{"compound": "Si(110), with one H on each top Si atom", "system": "etch step (*Si)SiF3 → *SiF + SiF2(g) (SiF2 leaving; once the site has reacted with 2 HF), 1.25 nm² cell", "method": "HSE06-D3(BJ)//r2SCAN+rVV10", "remark": "r2SCAN+rVV10 missed its lab check on barriers; a lower path may exist; may include the relief of strain in an etched pit", "reverse barrier height measured from the adsorbed product state [eV]": 1.13}